Simulation summary

Crystal, Symmetry, System, Method, Remark, ¹¹⁹Sn isotropic hyperfine parameter [MHz], Anisotropic part (A∥ − a)/2 of the ¹¹⁹Sn hyperfine interaction [MHz]
rutile SnO2, P42/mnm, "Al on Sn's site next to Sb on Sn's site, charge +1, spin 1/2, about C1 symmetry, nucleus: Sn with 6 O at 2.03 to 2.22 Å, 2.22 Å from the atom with the most spin, the higher in isotropic coupling's size of 2 such", DD-PBE0 on HSE06 geometries, the isotropic part lacks core polarization, 109, 6.25
wurtzite zinc oxide, -, "copper on the zinc site complexed with tin on the zinc site, charge +2, spin 1/2, about C1 symmetry, nucleus: Sn with 4 O at 1.95 to 1.96 Å, part of the defect, 3.49 Å from the atom with the most spin", PBEsol on HSE06 geometries, "rough, as it's sensitive to the k-mesh; the isotropic part lacks core polarization", 49.8, -0.64
monoclinic hafnium oxide, #14, "tin on the hafnium site complexed with tungsten on the hafnium site, charge -2, spin 1, about C1 symmetry, nucleus: Sn with 4 O at 2.16 to 2.47 Å, part of the defect, 3.25 Å from the atom with the most spin", PBEsol on HSE06 geometries, the isotropic part lacks core polarization, -44.2, -4.74